First-principles data

- AlIn2As2Sb (space group I-4m2), at 4.5 GPa: r²SCAN0 computed Eg 2.0 eV
- ordered Sc0.75In0.125Ga0.125N (space group R3m): DFT (PBEsol) (remark: doubtful) mean clamped-ion dielectric constant 10.57, average lattice thermal conductivity at 300 K 8.963 W/m·K, κph(300 K) perpendicular to the c axis 10.31 W/m·K, κL along the c axis at 300 K 6.263 W/m·K, isotropic average of the lattice thermal conductivity tensor at 300 K in the absence of isotopic disorder 8.982 W/m·K, n∞ (orientational average) 3.251